Simulation summary

Task: estimate the DFT (r2SCAN) result for the recoil ejection of F from the surface of GaN(0001) with 75% of a monolayer of F, counted per top Ga atom (outermost F atom with 1 F-Ga bond to the surface, recoil along the outward surface normal, 1.05 nm² cell, 0 K).
Answer: interatomic distance in the F–Ga bond to the surface before momentum transfer 1.79 Å, Bader charge on the kicked F atom before the kick -0.74 e and average Bader charge on the bonded Ga neighbours prior to recoil 1.73 e